Calculated properties

Formula, Case, Functional, Remark, "Change in ionisation energy from the bare film (from the bulk band edge, mean of both faces) [eV]"
vacuum-separated HfO2 (111) slab containing 5 cation planes and constructed from the non-centrosymmetric orthorhombic structure (space group Pca2_1), "polar along c, each face carrying 2 H2O per 45 Å² cell, with 1 H⁺ fewer on the positive face and 1 more on the negative face", one-shot HSE06 on r2SCAN+rVV10 orbitals and geometries, not checked against measurements; sensitive to the arrangement of H, -1.06
vacuum-separated Hf0.5Zr0.5O2 (010) slab containing 6 cation planes and constructed from the non-centrosymmetric orthorhombic structure (space group Pca2_1), "polar axis: c, ordering: alternate Hf and Zr planes, adsorbate loading per face: 2 H2O per 27 Å²", one-shot HSE06 on r2SCAN+rVV10 orbitals and geometries, not checked against measurements; sensitive to the arrangement of H, -0.72
vacuum-separated ZrO2 (010) slab containing 6 cation planes and constructed from the non-centrosymmetric orthorhombic structure (space group Pca2_1), "bulk P along [001], HCl surface density of 2 per 27 Å² on each of the two faces", one-shot HSE06 on r2SCAN+rVV10 orbitals and geometries, not checked against measurements; sensitive to the arrangement of H, 1.08